Computed values

vdW-DF2 gives 3R-MoSSe ([11-20] axis strained uniaxially by +1%) a computed smallest direct gap of 1.239 eV.